{"formula": "TlK4CuO2S", "sg": "#123", "xc": "DFT (LDA)", "remark": "doubtful", "hole mass (harmonic mean over directions) [m_e]": 3.227}
{"formula": "AlN", "sg": "#216", "xc": "TASK", "calculated band gap [eV]": 4.63, "experiment": "band gap = 5.34 eV (zinc blende, indirect)"}
{"formula": "HfZrB4", "sg": "#71", "xc": "BEEF-vdW", "energy of formation [eV/atom]": -1.02}
{"formula": "NbCoPb", "sg": "#216", "xc": "DFT-PBEsol", "mean electron mass [m_e]": 1.33}